First-principles data

* vapor-phase oxidative addition (OA) step RuCl2(CO)2 + HCl → RuHCl3(CO)2: transition-state theory with Eckart tunneling on PBE0-D3(BJ)//ωB97X-D3(BJ) (remark: the same calculation in ωB97M-V missed its lab check on rates; may be far slower at low pressure) log10(k_∞/cm³ molecule⁻¹ s⁻¹) at 100 °C -23.3, log10(k_∞/cm³ molecule⁻¹ s⁻¹) at 200 °C -21.1, log10(k_∞/cm³ molecule⁻¹ s⁻¹) at 300 °C -19.7, log10(k_∞/cm³ molecule⁻¹ s⁻¹) at 400 °C -18.6
* Al–Gd co-doped polar o-phase ZrO2 (Pca2_1) with Al on 6.25% and Gd on 6.25% of cation sites, compensated by vacancies on 3.12% of O sites, stress-free, one quasi-random Zr28Al2Gd2O62 cell, single domain, axis 1 the long one and 3 along the polarization as counted from fluorite: r2SCAN+rVV10 (remark: not checked against measurements; a more distorted form of the stress-free polar phase is lower) d33 -4.7 pm/V, d31 -3.5 pm/V, d32 -1.9 pm/V, d15 -4.0 pm/V, d24 11.0 pm/V, effective piezoelectric coefficient d33,f of a clamped film along c -6.27 pm/V
* the reaction SiF2CH3* → CH3* + SiF2* on Si-terminated CoSi2(111): rev-vdW-DF2 (remark: this method missed its lab check) activation energy (E_a) relative to the adsorbed reactant state 0.75 eV
* polar orthorhombic Hf0.5Zr0.5O2 (space group 29) with cation-site Sr at 6.25% and compensating O vacancies on 3.12% of the O sublattice, stress-free, one quasi-random Hf15Zr15Sr2O62 cell, uniform polarization reversal with the polar and spacer layers swapping roles: DFT-r2SCAN (remark: the same calculation in r2SCAN+rVV10 missed its lab check; real films switch at far lower fields) theoretical intrinsic coercivity from the steepest slope of the polarization-reversal path, forward 5.8 MV/cm, intrinsic coercive field from the maximum slope of the switching path, backward 1.8 MV/cm
* an isolated pair of neutral Cd and Ta atoms, lowest electronic state found, spin-unrestricted: scalar-relativistic ωB97M-V (remark: unlike r2SCAN's) excess of α over β electrons at an interatomic distance of 2.8 Å 3
* amorphous In-Ga-Zn oxide (In:Ga:Zn = 2:3:1), O atom (bonded to 1 In and 3 Ga at 1.84 to 2.25 Å), defect-free, quenched sample 1: LAK on r2SCAN geometries (remark: such values missed their lab check; a learned potential made the glass) ¹⁷O C_Q 3.22 MHz
* H interstitial defect near the Al2O3–Al0.25Ga0.75N(0001) interface, 4.6 Å into the Al0.25Ga0.75N from interface 1, the Ga face, (0001), of Al0.25Ga0.75N against Al2O3, bonded to 1 N at charge +1, bonded to 1 Al + 2 Ga at charge -1: HISS (remark: one site in one model; its depth differs with its charge; the same calculation in HSE06 missed its lab check) trap energy E_T − E_V for the +1/-1 transition, with respect to the Al0.25Ga0.75N valence band 3.43 eV
* hexagonal wurtzite Al0.67Sc0.33N(0001) slab between the Ir-terminated (001) surfaces of two IrAl electrodes shorted together, 8 cation planes thick, ordered alloy with zigzag chains of the rarer cation, CsCl-type IrAl strained to fit the film, abrupt single-domain model: r2SCAN+rVV10 (remark: the same calculation in HSE06 missed its lab check; the electrode is strained by up to 5.7%) electron Schottky barrier height with polarization pointing away from the interface 1.73 eV, electron barrier height for polarization directed toward the interface 1.27 eV, depth of the valence-band maximum below the electrode Fermi level (P away from the interface) 1.45 eV, hole Schottky barrier height with polarization pointing toward the interface 1.91 eV